Ru2CoCuAl4 in P4mm | HISS | net moment: 0.1 μB per atom